Simulation summary

r2SCAN+U+V (U and V by linear response) predicts that caesium hexafluorocobaltate(IV) (Cs2CoF6) (Fm-3m) (element: Co) has a largest moment of an atom by r2SCAN+U+V of 0.91 μB. r2SCAN+U+V (U and V by linear response) predicts that Co1 Mn1 S2 (Pmc21) (element: Co) has a largest moment of an atom by r2SCAN+U+V of 4.35 μB. r2SCAN+U+V (U and V by linear response) gives cobalt(III) fluoride (CoF3) (I4/mcm) (element: Co) a largest moment of an atom by r2SCAN+U+V of 3.14 μB. r2SCAN+U+V (U and V by linear response) gives molybdenum(III) fluoride (MoF3) (R-3c) (element: Mo) a largest moment of an atom by r2SCAN+U+V of 1.76 μB. r2SCAN+U+V (U and V by linear response) gives VF3 (R-3c) (element: V) a largest moment of an atom by r2SCAN+U+V of 1.56 μB. r2SCAN+U+V (U and V by linear response) predicts that Ag2 Co1 Se2 (Ibam) (element: Co) has a largest moment of an atom by r2SCAN+U+V of 2.54 μB.